Ga3NAs2 in C222_1, Pb incorporated on the Ga sublattice (PbGa) (next to 2 N), 1 in 12 by DFT-r2SCAN → substitutional energy 2.03 eV
intermetallic Nb2MoCu in P4/mmm, neutral Nb-on-Cu antisite (NbCu), 32-atom cell by DFT-HSE06 → electronic DOS in a window of about ±0.4 eV centered on the Fermi energy 0.613 states/eV per atom